Computed values

r2SCAN molecular dynamics run on Si(100)-(2×1), with one Cl on each dimer atom, one impact of a neutral 25 eV Kr atom, incident along the normal, aimed at a point 0.1 Å from the highest Si atom, on a line that passes 0.75 Å from Cl 1.9 Å above the top and 0.10 Å from Si at the top, slab at 0 K, at the moment of the greatest force on the projectile (remark: one trajectory, not a mean) finished: F_net on the projectile = 20.7 eV/Å, distance between the projectile and the nearest Cl atom = 1.92 Å, depth z of the projectile (z = 0 at the topmost host atom, z > 0 below) = -3.37 Å, kinetic energy of the projectile = 13.45 eV
r2SCAN molecular dynamics run on 1L-WSe2, one impact of a neutral 25 eV Kr atom, normal incidence, impact parameter 0.51 Å to a topmost Se and 1.48 Å to W at 1.7 Å below the top, T = 0 K, at maximum force on the projectile (remark: one trajectory, not a mean) finished: F_net on the projectile = 31.7 eV/Å, distance between the projectile and the nearest Se atom = 1.80 Å, depth z of the projectile (z = 0 at the topmost host atom, z > 0 below) = -1.40 Å, kinetic energy of the projectile = 6.17 eV
r2SCAN molecular dynamics run on rearranged form of amorphous Al2O3 with F, one impact of a neutral 25 eV H atom, incident along the normal, on a line that passes 1.32 Å from F 0.7 Å above the top and 1.45 Å from Al 0.5 Å below the top, slab at 0 K, at the moment of the greatest force on the projectile (remark: one trajectory, not a mean; a learned potential made the glass) finished: F_net on the projectile = 73.9 eV/Å, distance between the projectile and the nearest O atom = 0.62 Å, depth z of the projectile (z = 0 at the topmost host atom, z > 0 below) = 1.00 Å, kinetic energy of the projectile = 11.97 eV